Relaxed structures from a DFT study of W on Al's site in AlN (P63mc)

They can include metastable forms, forms that only their symmetry keeps from distorting, and reference structures, such as a clean host or a free molecule. Many lattices were held, and may come from another functional. Learned potentials proposed many of the starting structures, and made any amorphous part.

A supercell with the defect (79 Al, 80 N and 1 W atoms, charge -1), relaxed in HSE06:
160
Lattice="-12.4285 0 0 6.2142 -5.3817 9.9579 -1.5536 13.4542 0" pbc="T T T"
Al -12.431 1.792 0.002
Al -9.32 1.793 0.001
Al -6.239 1.809 0.013
Al -3.084 1.807 0.018
Al -4.661 4.465 0.008
Al -7.772 9.866 0.002
Al -4.658 9.867 0.007
Al -6.213 12.529 0.017
Al -12.429 12.56 0.002
Al -9.305 12.568 0.008
Al -3.125 12.567 0.009
N -10.875 -0.9 1.905
N -7.766 -0.897 1.912
N -1.555 -0.899 1.913
N -9.352 1.796 1.901
N 0.032 1.794 1.901
N -6.427 1.921 1.874
N -2.891 1.921 1.879
N -10.876 4.488 1.896
N -7.791 4.524 1.898
N -4.66 4.484 1.912
N -1.528 4.521 1.898
N -9.335 7.175 1.894
N -6.216 7.173 1.9
N -3.098 7.166 1.9
N 0.008 7.187 1.893
N -7.792 9.825 1.901
N -4.637 9.825 1.905
N -10.877 9.868 1.895
N -1.55 9.864 1.899
N -6.214 12.296 1.876
W -4.66 0.893 1.985
Al -10.874 0.896 2.496
Al -7.816 0.902 2.518
Al -1.504 0.9 2.519
Al -9.322 3.59 2.485
Al -6.246 3.636 2.516
Al -3.075 3.635 2.516
Al 0.001 3.586 2.485
Al -10.879 6.276 2.485
Al -7.779 6.296 2.489
Al -4.66 6.281 2.488
Al -1.538 6.292 2.49
Al -9.337 8.957 2.491
Al -6.215 8.968 2.487
Al -3.094 8.952 2.493
Al 0.004 8.974 2.486
Al -7.792 11.607 2.517
Al -4.636 11.607 2.519
Al -10.875 11.659 2.49
Al -1.552 11.657 2.491
N -4.66 0.897 4.319
N -9.325 -1.797 4.391
N -6.229 -1.808 4.405
N -3.093 -1.809 4.406
N 0.003 -1.798 4.392
N -7.785 0.892 4.407
N -1.536 0.891 4.408
N 1.553 0.897 4.397
N -9.322 3.59 4.39
N -6.219 3.61 4.407
N -3.102 3.61 4.406
N 0.001 3.587 4.389
N -7.772 6.285 4.391
N -4.661 6.285 4.389
N -1.547 6.284 4.392
N 1.551 6.279 4.388
N -9.328 8.966 4.392
N -6.215 8.968 4.39
N -3.101 8.965 4.393
N 0.001 8.97 4.385
Al -4.661 -0.872 4.923
Al -6.191 1.782 4.923
Al -3.13 1.782 4.922
Al -7.77 -0.899 4.985
Al -1.552 -0.9 4.986
Al 1.554 -0.897 4.98
Al -9.324 1.797 4.989
Al 0.003 1.796 4.991
Al -7.773 4.49 4.987
Al -4.66 4.49 4.986
Al -1.547 4.488 4.986
Al 1.552 4.484 4.977
Al -9.325 7.175 4.98
Al -6.215 7.176 4.981
Al -3.105 7.173 4.979
Al 0.002 7.181 4.984
Al -7.769 9.861 4.985
Al -4.66 9.86 4.985
Al -1.55 9.864 4.983
Al 1.551 9.866 4.984
N -6.213 -3.593 6.88
N -3.108 -3.593 6.88
N 0.004 -3.59 6.88
N 3.104 -3.59 6.88
N -7.769 -0.899 6.88
N -4.66 -0.898 6.856
N -1.552 -0.898 6.881
N 1.554 -0.895 6.874
N -6.213 1.795 6.854
N -3.108 1.794 6.854
N 0.004 1.797 6.889
N 3.104 1.796 6.887
N -7.773 4.489 6.885
N -4.66 4.491 6.884
N -1.548 4.486 6.88
N 1.553 4.484 6.876
N -9.321 7.174 6.873
N -6.215 7.173 6.882
N -3.108 7.173 6.873
N 0.001 7.179 6.881
Al -4.661 0.896 7.44
Al -6.209 -1.793 7.457
Al -3.112 -1.792 7.457
Al 0.002 -1.792 7.468
Al 3.106 -1.793 7.47
Al -7.761 0.899 7.455
Al -1.56 0.9 7.456
Al 1.554 0.893 7.477
Al -6.214 3.583 7.455
Al -3.106 3.582 7.454
Al 0.002 3.59 7.475
Al 3.105 3.589 7.473
Al -7.771 6.282 7.476
Al -4.658 6.282 7.476
Al -1.554 6.28 7.469
Al 1.556 6.279 7.469
Al -6.214 8.968 7.472
Al -3.106 8.967 7.468
Al 0 8.97 7.497
Al 3.106 8.967 7.469
N -4.661 -4.486 9.368
N -1.566 -4.489 9.352
N 1.551 -4.484 9.384
N 4.672 -4.489 9.353
N -6.213 -1.794 9.363
N -3.109 -1.793 9.364
N -0.003 -1.779 9.353
N 3.109 -1.78 9.354
N -4.662 0.896 9.353
N -1.558 0.902 9.36
N 1.554 0.892 9.377
N 4.665 0.901 9.359
N -6.214 3.59 9.361
N -3.11 3.585 9.358
N 0.001 3.588 9.374
N 3.108 3.584 9.37
N -7.772 6.282 9.376
N -4.658 6.284 9.375
N -1.564 6.269 9.354
N 1.565 6.268 9.353
Al -6.212 1.795 9.947
Al -3.112 1.794 9.948
Al -4.659 4.487 9.949
Al -4.662 -0.897 9.951
Al -1.554 -0.894 9.956
Al 4.661 -0.895 9.955
Al -0.002 1.791 9.956
Al 3.11 1.788 9.955
Al 4.66 4.486 9.954
